Simulation summary

WSTe [F4̄3m] was studied in PET-OMAD-S (machine-learned potential), where its bulk modulus equals 67 GPa. Al₂NP [R3̄m] was studied in GGA-PBE, where its bulk modulus equals 140 GPa. Within PET-OMAD-S (machine-learned potential), AuKTe [P6₃/mmc] is found to have a bulk modulus of 30 GPa. rock-salt SrO [Fm3̄m] was studied in GGA-PBE, where its bulk modulus equals 85 GPa. Experiment gives it a bulk modulus of 84.4 GPa (240 K, from single-crystal elastic constants). ordered ZnSe₀.₅S₀.₅ [P4̄m2] was studied in GGA-PBEsol, where its bulk modulus equals 72 GPa. Al₂RhLi [Fm3̄m] was studied in PET-OMAD-S (machine-learned potential), where its bulk modulus equals 116 GPa. Within GGA-PBEsol, AlCuTa₂ [P4/mmm] is found to have a bulk modulus of 179 GPa. Within GGA-PBEsol, ferroelectric LiNbO3 [R3c] is found to have a bulk modulus of 116 GPa. When it is measured, the bulk modulus is 112 GPa. ordered Hf₀.₅Ti₀.₅NiSn [P4̄m2] was studied in PET-OMAD-S (machine-learned potential), where its bulk modulus equals 127 GPa. Within GGA-PBEsol, HgKAs [P6₃/mmc] is found to have a bulk modulus of 29 GPa. HfTaC2 [P-6m2] was studied in MACE-MPA-0 (machine-learned potential), where its bulk modulus equals 255 GPa. rock-salt KCl [Fm-3m] was studied in PET-OMAD-S (machine-learned potential), where its bulk modulus equals 18 GPa. When it is measured, the bulk modulus is 17.35 GPa (295 K). Within GGA-PBEsol, zinc-blende CdSe [F4̄3m] (-0.8% biaxial strain in the (001) plane) is found to have a bulk modulus of 53 GPa. When unstrained CdSe (P63mc) is measured, the bulk modulus is 53 GPa. Within AM05, fcc K is found to have a bulk modulus of 3 GPa. When K (cubic, Im-3m) is measured, the bulk modulus is 3.33 GPa (298 K). InBN2 [P-4m2] was studied in PET-OMat-S (machine-learned potential), where its bulk modulus equals 199 GPa. TiHf₂C₃ [P3̄m1] was studied in GGA-PBEsol, where its bulk modulus equals 251 GPa.